At the HSE level, LuVNO (P4/mmm) ((001) in-plane biaxial strain of +4.5%) shows a strain normal to the (001) plane of -1.302 %.

At the HSE level, ScBi₂SeS₃Cl (Cm) ((001) in-plane biaxial strain of -0.75%) (remark: doubtful: a label or description may not fit the structure that was computed) shows a strain normal to the (001) plane of 0.508 %.